{"compound": "Br2 Cl4 K1 V2", "space_group": "C2", "method": "r2SCAN", "density [g/cm³]": 2.923, "mean distance to the nearest neighbour [Å]": 2.532, "lattice constant a [Å]": 6.538, "lattice constant b [Å]": 11.00, "lattice constant c [Å]": 7.004, "β of the conventional cell [°]": 93.54}
{"compound": "Ca6 S8 V1", "space_group": "Fm-3m", "method": "PBEsol", "density [g/cm³]": 2.667, "mean distance to the nearest neighbour [Å]": 2.616, "lattice constant a [Å]": 11.09, "mean distance from S to its nearest neighbour [Å]": 2.520}
{"compound": "Ag4 Au4 Li3", "space_group": "Cm", "method": "r2SCAN", "density [g/cm³]": 11.36, "mean distance to the nearest neighbour [Å]": 2.818, "lattice constant a [Å]": 9.045, "lattice constant b [Å]": 4.064, "lattice constant c [Å]": 10.20, "β of the conventional cell [°]": 104.7}
{"compound": "Cd1 F4 H2", "space_group": "Fddd", "method": "HSE06", "density [g/cm³]": 4.284, "mean distance to the nearest neighbour [Å]": 1.307, "lattice constant a [Å]": 5.553, "lattice constant b [Å]": 10.02, "lattice constant c [Å]": 10.61, "mean distance from Cd to its 8 nearest neighbours [Å]": 2.350}
{"compound": "Ge2 Hf3 Ni4 Si2", "space_group": "Immm", "method": "r2SCAN", "density [g/cm³]": 10.31, "mean distance to the nearest neighbour [Å]": 2.456, "lattice constant a [Å]": 3.844, "lattice constant b [Å]": 6.398, "lattice constant c [Å]": 12.72, "mean distance from Hf to its 6 nearest neighbours [Å]": 2.751}
{"compound": "Na5Li3", "space_group": "Im-3m", "method": "PBEsol", "density [g/cm³]": 0.931, "mean distance to the nearest neighbour [Å]": 3.401, "lattice constant a [Å]": 7.853, "mean distance from Na to its 8 nearest neighbours [Å]": 3.401, "mean distance from Li to its 8 nearest neighbours [Å]": 3.401}
{"compound": "NbTeS", "space_group": "P2/m", "method": "r²SCAN+D3(BJ)", "density [g/cm³]": 6.054, "mean distance to the nearest neighbour [Å]": 2.579, "mean distance from Te to its 3 nearest neighbours [Å]": 2.800, "mean distance from S to its 3 nearest neighbours [Å]": 2.469}
{"compound": "Au2 Cu3 La2 Pt1", "space_group": "Cm", "method": "r2SCAN", "density [g/cm³]": 11.15, "mean distance to the nearest neighbour [Å]": 2.676, "lattice constant a [Å]": 10.46, "lattice constant b [Å]": 4.467, "lattice constant c [Å]": 6.744, "β of the conventional cell [°]": 91.84}